ordered Mg₀.₅Zn₀.₅O (P3m1)
functional: PBEsol+D3
relative total energy (Cm phase taken as zero): -1.92 meV per atom